the reaction Al(Me-amd)(CH3)* → Al(Me-amd)* + CH3* on Al/Ir-terminated IrAl(110), Me-amd: N,N'-dimethylacetamidinate
functional: rev-vdW-DF2
remark: this method puts whole depositions too far uphill
surface reaction energy ΔE, each adsorbate in its own cell: -0.12 eV

amorphous Si3N4 with 4.3 NH2 and 4.3 NH per nm², surface N atom (bonded to 2 H and Si, and to Ga of the adsorbate; 0.9 Å below the adsorbate-free surface's top heavy atom) beside intact adsorbed GaMe3, coverage 0.86 per nm²
functional: r2SCAN ΔSCF on r2SCAN+rVV10 geometries
remark: its lab check passed, but had no case like this; one small patch, and a learned potential made the glass; the surface is metastable, as it has a lower form
nitrogen 1s ionisation energy referred to the adsorbate-free surface's vacuum level after calibration against a single measured line: 403.03 eV
binding energy offset of the nitrogen 1s photoemission peak from the substrate's own peak: 2.01 eV
N 1s XPS shift due to initial-state effects, measured from the substrate's own peak: 1.45 eV
screening component of the substrate-referenced nitrogen 1s binding-energy shift: 0.56 eV